First-principles data

1. TiCrB4 (Immm, no. 71): DFT (r2SCAN) largest atomic moment 1.98 μB, magnetisation 0.44 T, size of the spin polarisation at Fermi level 12 %, lead of parallel spins over the best other order 32 meV per magnetic atom
2. OsSe6 (P-3m1, no. 164): r²SCAN+rVV10 volume 27.3 Å³/atom
3. SbTe2IO12 (P-1, no. 2): diffusion Monte Carlo on cohesion (with LDA's fixed nodes, against r²SCAN+rVV10) correction by diffusion Monte Carlo to the cohesive energy -0.36 eV per atom
4. Cu2Ni2Fe5O12 (C2/m, no. 12): DFT (r2SCAN) energy of formation -1.38 eV/atom
5. TaCrC (P4/mmm, no. 123): DFT (r2SCAN) volume 11.8 Å³/atom
6. SrSn2Se5 (Cmcm, no. 63): DFT (r2SCAN) energy of formation -0.83 eV/atom
7. NaFeCuAsTe (P3m1, no. 156): DFT (r2SCAN) largest atomic moment 3.28 μB, magnetisation 0.00 T, lead of parallel spins over the best other order -297 meV per magnetic atom
8. Na2SnO3 (C2/c, no. 15): hybrid DFT (HSE06) energy of formation -1.75 eV/atom; vs observed: Na2SnO3 (phase not stated): formation enthalpy = -276 kcal/mol (298 K)
9. Fe4Co9Be3 (P4/mmm, no. 123): revTPSS volume 10.1 Å³/atom
10. GeS (P213): DFT (r2SCAN) energy of formation -0.22 eV/atom; vs observed: GeS (Pnma): formation enthalpy = -69 kJ/mol (298 K)
11. Au2Al3Si5 (P3, no. 143): DFT (r2SCAN) net moment 0.00 μB/atom
12. NiGeWO6 (Pbcn, no. 60): r²SCAN+U volume 10.2 Å³/atom
13. TaCoB (P-62m, no. 189): DFT (r2SCAN) bulk modulus 286 GPa
14. In7P5S3 (R3m, no. 160): hybrid DFT (HSE06) calculated least direct gap 1.54 eV
15. BaAgAs (P6_3/mmc, no. 194): HSEsol net moment 0.00 μB/atom
16. FeCo2B (Pnma, no. 62): revTPSS volume 9.2 Å³/atom
17. B2O3 (P2_1/m, no. 11): DFT (r2SCAN) shear modulus 174 GPa, Young's modulus 423 GPa; vs observed: B2O3 (amorphous): shear modulus = 7 GPa, Young's modulus = 17.4 GPa (293 K)
18. MnV5N3 (Cm, no. 8), double counting: following, bands: r2scan, kelvin: 600: r²SCAN+DMFT at 600 K, paramagnetic paramagnet's gap by DMFT 0.0 eV, lasting local moment by DMFT 1.22 μB, instantaneous local moment by DMFT 2.32 μB
19. ErNi4B (P6/mmm, no. 191), (20-21) slab, spin-restricted: DFT (r2SCAN) surface energy 2.28 J/m2
20. 2H-CuFeO2 (P63/mmc): r²SCAN+U energy of formation -1.26 eV/atom; vs observed: CuFeO2 (hexagonal): formation enthalpy = -513 kJ/mol, or -1.329 eV/atom (298 K)
21. Y2MgSnO6 (P2_1/c, no. 14): DFT (r2SCAN) volume 11.9 Å³/atom
22. MgSc2NbO5N (P1, no. 1): DFT (r2SCAN) net moment 0.00 μB/atom
23. ScVWO7 (P2_13, no. 198): DFT (r2SCAN) volume 18.1 Å³/atom
24. CuFeSeS (I2_12_12_1, no. 24): r²SCAN+rVV10 volume 19.2 Å³/atom